Calculated properties

(100)-oriented SrPtGa₃ surface (I4mm), 8.7 Å thin film
functional: hybrid DFT (HSE06)
calculated band gap: 0.00 eV

(010)-oriented MnFe₂Ga surface (Immm), 4.0 Å thin film
functional: hybrid DFT (HSE06)
calculated band gap: 0.00 eV

(110)-oriented Fe₃Co₂Ni surface (P4mm), 5.2 Å thin film
functional: DFT-PBEsol
calculated band gap: 0.00 eV

(100)-oriented NbNi₂Al₅ surface (I4/mmm), 9.8 Å thin film
functional: hybrid DFT (HSE06)
calculated band gap: 0.00 eV